Calculated properties

When ScCuSe2 (scandium copper selenide) (P3m1, No. 156) is calculated with PBEsol, the mean atomic volume is 20.2 Å^3/atom.

We ran r2SCAN on a neutral iron vacancy defect (Vac_Fe) (site 1 of 4) in MnFe15 intermetallic (Pm-3m, No. 221) (32-atom cell) and found that its average displacement of first-nearest-neighbor atoms away from the defect site is -0.130 angstrom and its maximum host-atom displacement is 0.130 angstrom.

When Sb substituting for Pt in Pt2Si (I4/mmm) (1 in 16) is calculated with SevenNet-0 (machine-learned potential) (remark: doubtful), the energy of substitution is 2.09 eV.

We ran PBEsol on a scandium substitutional on titanium (Sc_Ti) in MgTiCu4In2 intermetallic (P4/mmm, No. 123) (1 in 4) and found that its electronic DOS in a window of about ±0.4 eV centered on the Fermi energy is 0.347 states/eV per atom.

When a rhenium substitutional on nickel (Re_Ni) in Ni3C (trinickel carbide) (R-3c, No. 167) (1 in 24) is calculated with r2SCAN, the electronic DOS in a window of about ±0.4 eV centered on the Fermi energy is 0.575 states/eV per atom.

When a tellurium substitutional on iodine (Te_I) in a sheet of LaPtI (lanthanum platinum iodide) (1 in 8) is calculated with r2SCAN+D3(BJ) (remark: doubtful), the IP is 4.92 eV.

We ran HSE06 on the (010) surface of Ge3Si (Pmc21) (20.6 Å film, hydrogen-capped) and found that its calculated energy band gap is 1.09 eV.

When the (110) face of ZrIrGa2 intermetallic (Cmcm, No. 63) (7.7 Å film) is calculated with PBEsol, the work function φ is 3.55 eV.

We ran SOGGA11 on Sc3CoRh2Pt6 intermetallic (C2/m, No. 12) and found that its net magnetization is 0.16 μ_B/atom.

We ran PBEsol on YFe4As2 (yttrium iron arsenide) (P4_2/mnm, No. 136) and found that its formation energy is -0.50 eV per atom.

When the (001) face of Au4Cu2Zn3 intermetallic (C2/m, No. 12) (11.8 Å film) is calculated with r2SCAN, the average nearest-neighbor distance ⟨d_NN⟩ is 2.641 angstrom, the slab thickness between the outermost nuclei is 9.676 angstrom and the separation of the closest pair of atoms is 2.634 angstrom.

We ran M06 on thortveitite (scandium pyrosilicate) and found that its calculated largest E_g near the Fermi energy is 6.989 eV and its calculated gap between the highest occupied and lowest unoccupied levels is 6.989 eV.

When a film, in (10-11) orientation, of Co2PtNi2 intermetallic (about 9 Å thick (on the ordered crystal's own axes)) is calculated with PBEsol+SOC, the electronic DOS in a window of about ±0.2 eV centered on the Fermi energy is 1.337 states/eV per atom, the maximum atom-resolved spin moment is 1.926 Bohr magnetons and the largest single-atom μ_orb (magnitude) is 0.096 Bohr magnetons.

When InGa3N2As2 (P3m1) is calculated with r2SCAN (remark: without LO-TO splitting), the highest phonon wavenumber at q = 0 (without LO–TO splitting) is 614 cm^-1.

We ran HSE12s on the (110) face of RuPt5Pd4 intermetallic (P4/mmm, No. 123) (3.9 Å film) and found that its calculated energy band gap is 0.00 eV.

We ran optPBE-vdW on a neutral barium vacancy defect (Vac_Ba) in BaPd3Ga2 intermetallic (P6/mmm, No. 191) (36-atom cell, from the pure elements) (remark: doubtful: it includes the strain energy of another functional's geometry) and found that its formation energy E_f is 1.98 eV.